* WF6 adsorbed on bare β-Mo2N(001), coverage 0.69 per nm², intact: r2SCAN+rVV10 (remark: the surface is metastable, as it has a lower form) shortest bond from adsorbate W to surface Mo 2.62 Å, shortest bond from adsorbate F to surface Mo 2.10 Å, shortest bond from adsorbate W to surface N 2.10 Å, largest change in W-F bond length on adsorption 0.299 Å